Calculated properties

| Formula | Space group | Functional | Result |
|---|---|---|---|
| Cu6AgZn12 | R-3 | r2SCAN | heat of formation -0.06 eV per atom |
| Ba3Fe2InO8 | P-3m1 | r2SCAN+U | maximum integrated spin magnetization within an atomic sphere 3.43 μB |
| AgAlSc2 | Fm-3m | r2SCAN | optical absorption per unit volume of a small spherical particle in water between 400 and 700 nm 20 μm²/μm³; optical absorption per unit volume of a small spherical particle in water between 700 and 1350 nm 7.2 μm²/μm³ |
| Pd2Sn3Y3 | P-62m | r2SCAN | imaginary dielectric function ε2 (interband only) at 3 eV 14; imaginary dielectric function ε2 (interband only) at 5 eV 6.5 |
| Ga2Pt2SrZr | P-3m1 | r2SCAN | avg. Bader charge (Sr) 1.43 e; avg. Bader charge (Zr) 1.76 e; avg. Bader charge (Pt) -1.65 e; avg. Bader charge (Ga) 0.06 e |
| B10Ni19Y3 | C2/m | r2SCAN | elastic stiffness constant C44 69.8 GPa; elastic stiffness constant C55 97.5 GPa; elastic stiffness constant C66 87.5 GPa; elastic stiffness constant C15 17.9 GPa; elastic stiffness constant C25 -2.6 GPa; elastic stiffness constant C35 -16.4 GPa |
| Ba2BiGaO | P21/m | r2SCAN shifted to the HSE06 gap+SOC | refractive index at 8° from [001] at a wavelength of 589 nm 3.03; refractive index at 589 nm nearly normal to the bc plane 3.08; refractive index along the b axis at 589 nm 4.02 |
| C36H36N2Si2 | P-1 | r2SCAN+rVV10 | hole mass mh at 3° off the b-axis 35 m0 |
| Ag4Ga3Mg | C2/m | r2SCAN | avg. Bader charge (Mg) 1.58 e; avg. Bader charge (Ag) -0.37 e; avg. Bader charge (Ga) -0.04 e |
| C2H18CdN2O12S2 | P-1 | r2SCAN+rVV10 | conduction-band effective mass 0.84 m0 |
| γ-B | - | r2SCAN | VB1–VB2 splitting 0.13 eV |
| Br5Cs6H | C2/m | HSE06 | calculated electronic band gap 4.16 eV |
| Ba6Bi3O2 | I4/mmm | r2SCAN+rVV10 | avg. Bader charge (Ba) 1.32 e; avg. Bader charge (Bi) -1.66 e; avg. Bader charge (O) -1.47 e |
| Hf2Ir9Sc | P4/mmm | r2SCAN | wavelength of the dip in reflectivity 450 nm; reflectance at the local minimum of the reflection spectrum 41 % |
| O3-NaS2Ti | - | r2SCAN | Ti 3d electron count per atom (filled states) 2.7; mean energy of the filled titanium 3d states measured from the Fermi level -3.05 eV; S 3p electron count per atom (filled states) 4.9; mean energy of the filled sulfur 3p states measured from the Fermi level -4.02 eV |
| Cl2H12Sr7 | P-6 | r2SCAN shifted to the HSE06 gap | ordinary refractive index at 589 nm 1.92; c-axis refractive index at 589 nm 1.90 |